| compound | system | functional | remark | result |
|---|---|---|---|---|
| α-cristobalite SiO2(101) with 4.9 single Si-OH groups per nm² | reaction O-Mn(C5H5)* + NH3 → O-Mn(NH2)* + CpH (co-reactant's ligand exchange; following O-H* + MnCp2 → O-Mn(C5H5)* + CpH; the grafted Mn is bonded to one O and one OH of the surface), 1.63 nm² cell | RPBE//r²SCAN+rVV10 | not checked against measurements; the reference surface isn't in its lowest form | adsorption energy prior to reaction, negative for binding -0.38 eV; reaction energy from separated reactants to separated products 0.36 eV; energy of reaction from isolated reactants to adsorbed products, before any product desorbs 0.21 eV; desorption energy of the volatile product 0.15 eV |
| hydrogen-terminated germanium (111) with one Ge-H bond per top-layer atom | etch step (*Ge)SiH2F + HF(g) → *GeH + SiH2F2(g) (HF breaking the last Si-Ge back bond), 1.25 nm² cell | HSE06-D3(BJ)//r²SCAN+rVV10 with a ωB97M-V cluster correction | not checked against measurements | pre-reaction adsorption energy (negative = favorable) -0.27 eV; reaction energy from separated reactants to separated products -1.14 eV; ΔE_rxn from isolated reactants to adsorbed products (before desorption) -1.28 eV; E_des of the gaseous product 0.14 eV |